LaPdP [P63/mmc]; r²SCAN; theoretical bandgap energy: 0.0 eV
Rh2Cu [Pmmn]; GGA-PBEsol; ΔEf: 0.0 eV per atom
BaScSn [P4/nmm]; GGA-PBE; volume: 34 Å3/atom
gallium-doped Ge–30% Si alloy grown at 900 °C with a dopant concentration of 10^20.35 cm⁻³; HSE (25% exact exchange in Si, 33% in Ge) defect energies with mass action; log₁₀(p/cm⁻³): 20.35
BaLuScTe4 [Pnma]; HSE; theoretical Eg^dir: 1.19 eV
Mo2N3 [P-3m1]; r2SCAN+rVV10; magnetization M: 0.0 μB per atom
AlN: AlN with 1 C and 3 O added, and 1 Al and 2 N removed, in charge state −1, structure 1d1cc2; PBEsol; net change in energy since the start: -6.61 eV
Li2NiF4 [Cmmm]; r²SCAN; ΔEf: -2.7 eV per atom